## the reaction N2H4* → NH2NH* + H* on Ru(0001) precovered with 1.3 (Cp) per nm², 1.59 nm² cell
harmonic transition-state theory on r²SCAN+rVV10//rev-vdW-DF2 results
remark: the same calculation in rev-vdW-DF2 missed its lab check on clean surfaces' barriers; any barrier to entering the layer is left out
log10 of the reaction probability per collision from the gas (300 °C, if the layer doesn't block it): 0.0

## surface reaction SiH₄_ads → SiH₃_ads + H_ads on Mo(110) with 3.6 × 10¹⁴ cm⁻² of preadsorbed Br, surface cell area 1.12 nm²
harmonic transition-state theory on r²SCAN+rVV10//rev-vdW-DF2 results
remark: the same calculation in rev-vdW-DF2 missed its lab check on clean surfaces' barriers
log10 of the reaction probability per collision from the gas (300 °C, if the layer doesn't block it): 0.0